According to RPBE at r²SCAN's lattice, the complex formed by the O vacancy and H in an interstitial position in cuprite red copper oxide (charge +1, D2d but nearly Td symmetry) (remark: the H fills the vacancy) has a mean bond length d_H–Cu from the defect H to its 4 nearest Cu atoms (72-atom host supercell, 1×1×1 k-mesh) of 1.618 Å.